DFT results

DD-r2SCANH predicts that vanadium incorporated on the Sn sublattice in Ba<sub>2</sub>TiSnO<sub>6</sub> [Fm-3m] (site fraction 1/4) (remark: doubtful) has a calculated width of the largest electronic gap close to E<sub>F</sub> of 3.169 eV.

DD-RSH-CAM gives a neutral missing Pb atom (v<sub>Pb</sub>) in rhombohedral cesium lead trifluoride (30 atoms per supercell) (remark: doubtful) a calculated width of the largest electronic gap close to E<sub>F</sub> of 3.323 eV.

LDA gives PtNiSi [P4/nmm] (remark: doubtful: it includes the strain energy of another functional's geometry) an E<sub>f</sub> of -0.71 eV per atom.

PBEsol predicts that the (100) face of Hg<sub>2</sub>ZnS<sub>3</sub> [Cmc2<sub>1</sub>] (6.0-Å-thick slab) has a surface energy of 0.28 J/m².